Simulation summary

crystal, space group, system, method, remark, result, experiment
MgRhCuSn(110) surface, No. 216, thickness t = 11.1 Å, vdW-DF-cx, -, density of states N(E) averaged over approximately EF ± 0.2 eV 0.431 states/eV per atom, -
MgMn2Rh3(101) surface, No. 123, thickness t = 11.4 Å, hybrid DFT (HSE06), -, density of states N(E) averaged over approximately EF ± 0.2 eV 0.398 states/eV per atom; spin polarisation near the Fermi level 25.46 %; maximum local spin moment 4.389 μB, -
Bi2SbTe(10-10) surface, No. 166, thickness t = 4.0 Å, DFT (r2SCAN), doubtful, density of states N(E) averaged over approximately EF ± 0.2 eV 0.550 states/eV per atom, -
L10 PdCd(110) surface, -, thickness t = 10.6 Å, r2SCAN+rVV10, -, density of states N(E) averaged over approximately EF ± 0.2 eV 0.329 states/eV per atom, -
ZrTaSi, No. 129, -, DFT (LDA), doubtful, density of states N(E) averaged over approximately EF ± 0.2 eV 0.402 states/eV per atom, -
Hf2Au8Zn, Immm, "(001) surface, 12.7 Å film", hybrid DFT (HSE06), doubtful, density of states N(E) averaged over approximately EF ± 0.2 eV 0.320 states/eV per atom, -
MgIr4(110) surface, No. 87, thickness t = 8.6 Å, DFT (r2SCAN), -, density of states N(E) averaged over approximately EF ± 0.2 eV 0.890 states/eV per atom, -
V3W2Mo3(100) surface, No. 71, thickness t = 6.1 Å, AM05, -, density of states N(E) averaged over approximately EF ± 0.2 eV 1.045 states/eV per atom, -
CeCuOTe, P4/nmm, "(100) surface, 4.0 Å film", DFT-PBEsol, doubtful, density of states N(E) averaged over approximately EF ± 0.2 eV 2.030 states/eV per atom, -
Pd4Au3In2(100) surface, No. 12, thickness t = 8.3 Å, DFT-PBEsol, -, density of states N(E) averaged over approximately EF ± 0.2 eV 0.480 states/eV per atom, -
half-Heusler MgPdSb(110) surface, -, thickness t = 19.9 Å, DFT (r2SCAN), -, density of states N(E) averaged over approximately EF ± 0.2 eV 0.405 states/eV per atom, -
VNi(110) surface, No. 123, thickness t = 8.8 Å, DFT (LDA), -, density of states N(E) averaged over approximately EF ± 0.2 eV 1.297 states/eV per atom, -
Ir2PdSi2(100) surface, No. 127, thickness t = 14.0 Å, HSEsol+SOC, -, density of states N(E) averaged over approximately EF ± 0.2 eV 0.328 states/eV per atom, -
ZrNbTe4, No. 12, -, r2SCAN+D3(BJ), -, density of states N(E) averaged over approximately EF ± 0.2 eV 0.528 states/eV per atom, -
Sr2AlO4, No. 139, -, rev-vdW-DF2, -, density of states N(E) averaged over approximately EF ± 0.2 eV 1.053 states/eV per atom, -
SrLaPt2P2, No. 164, -, MS-B86bl, -, density of states N(E) averaged over approximately EF ± 0.2 eV 0.210 states/eV per atom, -
Y5InTe4(001) surface, No. 87, thickness t = 9.1 Å, HISS, -, density of states N(E) averaged over approximately EF ± 0.2 eV 0.309 states/eV per atom, -
V2Te3, No. 12, "isolated sheet, 2 ML", rVV10, -, density of states N(E) averaged over approximately EF ± 0.2 eV 0.692 states/eV per atom, -
RhPt2Al3, P4/mmm, "(110) surface, 4.1 Å film", DFT-PBEsol, -, density of states N(E) averaged over approximately EF ± 0.2 eV 0.578 states/eV per atom, -
Ca2Pd6Sn, P-3m1, -, DFT (r2SCAN), -, density of states N(E) averaged over approximately EF ± 0.2 eV 0.355 states/eV per atom, -
LuNiAl2(001) surface, No. 63, thickness t = 6.8 Å, DFT (r2SCAN), -, density of states N(E) averaged over approximately EF ± 0.2 eV 0.669 states/eV per atom, -
V2WSi2, -, "(100) film, about 10 Å thick (on the ordered crystal's own axes)", MS0, -, density of states N(E) averaged over approximately EF ± 0.2 eV 0.644 states/eV per atom, -
V3CoNi2, P4/mmm, "(110) surface, 5.3 Å film", hybrid DFT (HSE06), -, density of states N(E) averaged over approximately EF ± 0.2 eV 0.883 states/eV per atom, -
La2Pt2Au(101) surface, No. 127, thickness t = 12.1 Å, hybrid DFT (HSE06), doubtful, density of states N(E) averaged over approximately EF ± 0.2 eV 0.462 states/eV per atom, -
Mg4Sc3Ag, P4/mmm, -, DFT (LDA), -, density of states N(E) averaged over approximately EF ± 0.2 eV 0.964 states/eV per atom, -
Mn3Fe4(001) surface, No. 139, thickness t = 9.8 Å, DFT (r2SCAN), -, density of states N(E) averaged over approximately EF ± 0.2 eV 0.753 states/eV per atom; spin polarisation near the Fermi level -26.12 %; maximum local spin moment 3.883 μB, -
MoAl(100) surface, No. 129, thickness t = 8.0 Å, DFT (r2SCAN), -, density of states N(E) averaged over approximately EF ± 0.2 eV 0.850 states/eV per atom, -
AgCuAu2Sn2(001) surface, No. 71, thickness t = 6.8 Å, rev-vdW-DF2, doubtful, density of states N(E) averaged over approximately EF ± 0.2 eV 0.608 states/eV per atom, -
CeSb, Fm-3m, -, hybrid DFT (HSE06), -, density of states N(E) averaged over approximately EF ± 0.2 eV 0.093 states/eV per atom; spin polarisation near the Fermi level 0.16 %; maximum local spin moment 0.991 μB, "ordered moment 2.06 μB (NaCl structure, for Ce)"
Ti5GeSb2(101) surface, No. 140, thickness t = 6.9 Å, DFT (LDA), -, density of states N(E) averaged over approximately EF ± 0.2 eV 1.346 states/eV per atom, -
La5NiTe2(100) surface, No. 55, thickness t = 12.1 Å, DFT-PBEsol, -, density of states N(E) averaged over approximately EF ± 0.2 eV 1.391 states/eV per atom, -
TaRuCoGa, F-43m, "(110) surface, 4.3 Å film", HISS, -, density of states N(E) averaged over approximately EF ± 0.2 eV 0.289 states/eV per atom; spin polarisation near the Fermi level -27.55 %; maximum local spin moment 1.623 μB, -